Computed values

## a-In–Ga–Zn–O with cation ratio In:Ga:Zn = 4:1:1, O atom (neighbours Ga at 1.87 Å (which has 5 O), In at 2.08 Å (6 O), In at 2.14 Å (5 O); 2.56 Å from the defect) at an O vacancy (charge 0; the missing O was bonded to 3 In and 1 Zn; nearest metals In at 1.7 Å, In at 2.1 Å, Zn at 2.3 Å, In at 2.4 Å and Zn at 3.3 Å), broadening = 1 eV, energy calibrated to expt. ZnO peak
r2SCAN with a full core hole results
remark: not checked against measurements; a learned potential made the glass; it may ionize in a larger cell
O K-edge absorption intensity at the top of peak 1 of 3 (as a cross section): 1.23 Mb
peak absorption cross section at the oxygen K edge (2nd peak out of 3): 0.76 Mb
maximum cross-section of the 3rd of 3 peaks in the O K-edge absorption spectrum: 0.42 Mb

## amorphous InGaZnO4 of low density (4.75 g/cm³), Zn atom (bonded to 4 O; 3.60 Å from the defect) at an O vacancy holding one H (charge +1; as H on metal; the missing O was bonded to 1 Ga and 3 Zn; nearest metals Ga at 1.7 Å, Zn at 2.0 Å, Zn at 2.3 Å, Zn at 2.6 Å and Ga at 3.8 Å)
r²SCAN results
remark: not checked against measurements; a learned potential made the glass; without the cell's charged background, about 0.2 eV higher per unit of positive charge; with the core hole its sign may differ
Zn 1s BE shift (initial state only) vs. mean Zn BE of the defect-free film: -0.30 eV
change in the atom's initial-state Zn 1s binding energy on introducing the defect: 0.23 eV

## gas-phase dissociation Sn(vinyl)2⁻ → Sn(vinyl)⁻ + C2H3
ωB97M-V//ωB97X-D3(BJ) results
remark: not checked against measurements
dissociation energy at 0 K: 2.82 eV

## α-cristobalite SiO2(101) surface with 2.4 OSi(CH3)3 and 2.4 OH groups per nm², C atom (in a molecule with no bond to the surface; bonded to O and 2 C; one of 2 alike) of intact adsorbed acetylacetone (enol), coverage = 0.61/nm2
r2SCAN ΔSCF on r2SCAN+rVV10 geometries results
remark: its lab check passed, but had no case like this; one of several forms of this termination; at best metastable, as a reacted form is lower
C 1s XPS binding energy referred to the vacuum level of the surface before adsorption and calibrated to a single measured peak: 292.40 eV

## 4H-SiC (space group P63mc), Se on C's site, on the hexagonal site of C, net spin 0 μB at charge +2 and 1 μB at charge +1
DD-r2SCAN results
remark: from an extrapolated curve; such barriers missed their lab check, and real ones can be far lower
classical barrier for electron capture at charge state +2 (configuration-coordinate diagram): 0.16 eV
electron capture barrier from Marcus theory (initial charge state +2): 0.04 eV
Marcus barrier height for hole trapping at the defect with charge +1: 1.68 eV

## Ru(CH2CHCHCH2) adsorbed on Ru(10-11)
RPBE//rev-vdW-DF2 results
remark: the same calculation in rev-vdW-DF2 missed its lab check
formation energy referenced to solid Ru and gas-phase CH4 and H2: 4.41 eV

## initially bare Ge(100), with buckled dimers (p(2×2)), after adsorbing 4.7 H per nm², 1.28 nm² cell
rev-vdW-DF2//r2SCAN+rVV10 results
remark: r2SCAN+rVV10 missed its lab check on level shifts
ΔV_vac relative to the unmodified surface, referenced to the bulk-like potential in the slab interior: -0.03 eV

## HfAu3 (space group Pmmn, orthorhombic), relaxed using the r2SCAN functional, a the shortest axis and b the longest
r²SCAN results
Sharvin conductance per unit area through the (001) plane: 0.368 ×10¹⁵ S/m²
Sharvin conductance per unit area through the (100) plane: 0.491 ×10¹⁵ S/m²
Sharvin conductance per unit area through the (010) plane: 0.697 ×10¹⁵ S/m²
Sharvin conductance per unit area through the (110) plane: 0.555 ×10¹⁵ S/m²
Sharvin conductance per unit area through the (101) plane: 0.462 ×10¹⁵ S/m²
Sharvin conductance per unit area through the (011) plane: 0.547 ×10¹⁵ S/m²

## amorphous Al2O3 with 7.2 OH per nm², reaction C5H7O2* + H2 → Hacac + H* at a full inhibitor layer of acetylacetone (enol) (bound by Hacac + OH* → C5H7O2* + H2O; 3.6 per nm²), 1.11 nm² cell
r2SCAN+rVV10 results
remark: this method missed its lab check on layers' densities and losses; one patch of a glass that a learned potential made; the slab has a lower form
barrier height measured from the adsorbed state: 1.77 eV
apparent barrier (transition state vs. separated reactants): 1.63 eV
ΔE_rxn (separated reactants → adsorbed products): 1.60 eV
reaction energy to the fully separated products, referenced to the separated reactants: 2.18 eV
product desorption energy: 0.58 eV

## polar orthorhombic (Pca21) Hf0.5Zr0.5O2 with Yb on 6.25% of the cation sites and compensating vacancies on 1.56% of the O sites, stress-free, one quasi-random Hf15Zr15Yb2O63 cell, uniform polarization reversal through the tetragonal structure
GGA-PBEsol results
remark: the same calculation in r2SCAN+rVV10 missed its lab check; real films switch at far lower fields
E_c (intrinsic, max. path slope, forward): 10.3 MV/cm
backward intrinsic coercive field (maximum-slope estimate from the switching path): 9.0 MV/cm

## surface step MoO(CH3)F3* + H* → MoOF3* + CH4* on the (110) face of molybdenum
rev-vdW-DF2 results
remark: this method puts whole depositions too far uphill
energy change of the surface reaction, each species adsorbed on its own: 0.10 eV

## chlorine-terminated Si0.5Ge0.5 (100) in the 2×1 reconstruction with singly capped dimer atoms, one impact of a neutral 25 eV Ar atom, incident along the normal, aimed at a point 0.1 Å from the middle of the widest gap between the top atoms, on a line that passes 1.85 Å from Ge 1.2 Å below the top and 0.23 Å from Ge 2.5 Å below the top, slab at 0 K, depths below the host's highest atom, negative above it
r2SCAN molecular dynamics results
remark: one trajectory, not a mean
E_k(projectile) at t = 1.2 fs: 25.03 eV
E_k(projectile) at t = 7.1 fs: 24.98 eV
E_k(projectile) at t = 13 fs: 24.73 eV
E_k(projectile) at t = 19 fs: 24.19 eV
E_k(projectile) at t = 25 fs: 23.85 eV
E_k(projectile) at t = 31.1 fs: 24.04 eV

## t-phase Hf0.5Zr0.5O2 (P42/nmc) with 6.25% Gd (cation-site basis) and 1.56% compensating O vacancies (O-site basis), +1% biaxial strain relative to the polar phase's (111) plane, lowest-energy orientation for this phase, one Hf15Zr15Gd2O63 SQS cell
GGA-PBEsol results
remark: not checked against measurements; the tetragonal cell is distorted, and is tetragonal only on average
⟨ε_∞⟩: 5.26

## adlayer of acac on Si-terminated MnP-type RhSi(011) (axes b < a < c), 1.58 nm² cell, acac: acetylacetonate
rev-vdW-DF2 results
remark: not checked against measurements; the surface itself rearranges
average formation energy per adsorbate at a coverage of 5.1 nm⁻², relative to gas-phase CH4, H2O and H2: 4.63 eV

## a-In–Ga–Zn–O with cation ratio In:Ga:Zn = 1:1:2, Zn atom (bonded to 6 O; 3.91 Å from the defect) at an O vacancy holding one H (charge -1; as H on metal; the missing O was bonded to 1 In and 2 Zn; nearest metals Zn at 1.6 Å, Zn at 1.9 Å, In at 2.0 Å, Zn at 3.0 Å and Zn at 3.1 Å)
HSE06 on r2SCAN geometries results
remark: such values missed their lab check; a learned potential made the glass; it may ionize in a larger cell; metals trap two of the electrons, and in HSE06 such forms are almost never as stable as charge +1
⁶⁷Zn quadrupolar coupling constant C_Q: -16.9 MHz

## reaction Ti(CH3)2Cp2(g) + 2 SiH4(g) → TiSi2(s) + 6 C2H4(g)
optB88-vdW//rev-vdW-DF2 results
remark: this method missed its lab check, putting depositions too far uphill
ZPE-uncorrected reaction energy (electronic energies only): 0.92 eV
Gibbs reaction energy at 200 °C, all gases at 1 bar each: -1.13 eV
Gibbs reaction energy at 300 °C, all gases at 1 bar each: -1.63 eV
Gibbs reaction energy at 400 °C, all gases at 1 bar each: -2.12 eV